Simulation summary

We ran r²SCAN+rVV10 with HSE06 band edges on tetragonal MoO₂(100)/α-Cr₂O₃(01-12) (remark: this method failed a lab check: a barrier's change between two metals on one substrate) and found that its n-type barrier height is 1.72 eV and its p-type barrier height is 2.82 eV. We ran r²SCAN with HSE06 band edges on NiSb₂ deposited on AlGaN₂(0001) (remark: this method failed its lab check) and found that its n-type barrier height is 1.88 eV and its p-type barrier height is 2.31 eV. When ZrRu on AlGaN2(000-1) is calculated with r²SCAN with HSE06 band edges (remark: this method failed its lab check), the n-type barrier height is 1.93 eV and the p-type barrier height is 2.26 eV. We ran r²SCAN with HSE06 band edges on Mo2B on 6H-SiC(0001) (remark: this method failed its lab check) and found that its n-type barrier height is 0.89 eV and its p-type barrier height is 2.02 eV. When V₃Sn deposited on InGaAs₂(001) is calculated with r²SCAN with HSE06 band edges (remark: this method failed its lab check), the n-type barrier height is 0.02 eV and the p-type barrier height is 0.50 eV. We ran r²SCAN with HSE06 band edges on Nb on diamond(111) (remark: this method failed its lab check) and found that its n-type barrier height is 4.15 eV and its p-type barrier height is 1.14 eV. We ran r²SCAN with HSE06 band edges on Zr₃Si₂ deposited on diamond(001) (remark: this method failed its lab check) and found that its n-type barrier height is 3.71 eV and its p-type barrier height is 1.59 eV. When YCu₂ deposited on AlGaN₂(000-1) is calculated with r²SCAN with HSE06 band edges (remark: this method failed its lab check), the n-type barrier height is 2.21 eV and the p-type barrier height is 1.98 eV.